First-principles data

rev-vdW-DF2//r2SCAN+rVV10 run on Br/Nb(110) with 6.5 Br atoms nm⁻² adsorbed on the originally clean surface, removal of one surface atom as NbBr3(g), 0.92 nm² surface cell (remark: not checked against measurements; an upper bound) finished: removal energy (at the easiest site found, with any ligands taken from the surface) = 8.46 eV
RPBE//r2SCAN+rVV10 run on initially bare Ge(100), with buckled dimers (p(2×2)), after adsorbing 12.5 S per nm², removal of one surface atom as Ge(g), 1.28 nm² cell (remark: not checked against measurements; a rebuilt layer, which a real surface needn't reach; an upper bound) finished: removal energy (at the easiest site found, with any ligands taken from the surface) = 4.41 eV
RPBE//r2SCAN+rVV10 run on α-cristobalite SiO2(101) with 4.9 F per nm², after replacing 1.8 O per nm² by 2 F each, removal of one surface atom as SiF4(g), 1.63 nm² cell (remark: not checked against measurements; an upper bound) finished: removal energy (at the easiest site found, with any ligands taken from the surface) = 1.31 eV
r2SCAN+rVV10 run on restructured hexagonal La2O3(0001) surface, hydroxylated with OH groups, onto which 3.3 HCl per nm² have been adsorbed, removal of one surface atom as H2O(g), 1.20 nm² surface cell (remark: not checked against measurements; a rebuilt layer, which a real surface needn't reach; an upper bound) finished: removal energy (at the easiest site found, with any ligands taken from the surface) = 1.76 eV